Computed values

crystal; space group; case; theory; result
AlSb; F-43m; interstitial Pt; r2SCAN+rVV10; "Bader charge of the Pt atom in charge state 0 -1.51 e; Bader charge of the Pt atom in charge state -2 -2.27 e"
tellurantimony (Sb2Te3); -; platinum at the antimony position; r2SCAN+rVV10; "Bader charge of the Pt atom in charge state +1 -0.29 e; Bader charge of the Pt atom in charge state -1 -0.34 e"